DFT results

cubic tantalum metal (space group Im-3m), one phosphorus atom captured by a single vacancy; RPBE on rescaled r2SCAN geometries (remark: not checked against measurements); log10 of the vacancies per host atom needed to trap half of the P (100 °C) -48.8; log10 of the vacancies per host atom needed to trap half of the P (400 °C) -27.4; log10 of the vacancies per host atom needed to trap half of the P (800 °C) -17.6
cubic palladium (space group Fm-3m), one phosphorus atom captured by a single vacancy; RPBE on rescaled r2SCAN geometries (remark: not checked against measurements; run without spin, though r2SCAN would give the crystal moments); log10 of the vacancies per host atom needed to trap half of the P (100 °C) -11.6; log10 of the vacancies per host atom needed to trap half of the P (400 °C) -7.3; log10 of the vacancies per host atom needed to trap half of the P (800 °C) -5.3
cubic purple gold (space group Fm-3m), bound P–vacancy pair, with the vacancy on the Al site,; r2SCAN+rVV10 on rescaled r2SCAN geometries (remark: not checked against measurements; the lowest interstitial has a host atom off its site, which may take a high barrier to reach; in the undisturbed crystal it would dissolve less, bind to vacancies more strongly and perhaps move faster); log10 of the vacancies per host atom needed to trap half of the P (100 °C) -31.6; log10 of the vacancies per host atom needed to trap half of the P (400 °C) -17.3; log10 of the vacancies per host atom needed to trap half of the P (800 °C) -10.7